Computed values

We ran r2SCAN on HSE06 geometries on Si on Hf's site next to Zr on Hf's site in monoclinic HfO2 (P21/c) (charge -1, spin 1/2, about C1 symmetry, nucleus: O with 1 Si at 1.67 Å and 2 Hf at 2.10 to 2.18 Å, 1.67 Å from the atom with the most spin) and found that its ¹⁷O quadrupolar coupling constant C<sub>Q</sub> is -2.78 MHz and its site spin magnetisation (Voronoi-cell integration) is 0.052 electrons.